Calculated properties

- TiSi₂ (titanium disilicide) (space group Cmcm, #63), C49 structure, axes a < c < b, shear on (010) along [001], all other stresses relaxed: r2SCAN distance between the Ti-Si neighbours that the load stretches most (at 0% shear strain) 2.664 Å, distance between the Ti-Si neighbours that the load stretches most (at 1.4% shear strain) 2.682 Å, distance between the Ti-Si neighbours that the load stretches most (at 3.5% shear strain) 2.711 Å, distance between the Ti-Si neighbours that the load stretches most (at 7% shear strain) 2.766 Å, distance between the Ti-Si neighbours that the load stretches most (at 10.5% shear strain) 2.830 Å, distance between the Ti-Si neighbours that the load stretches most (at 14% shear strain) 2.914 Å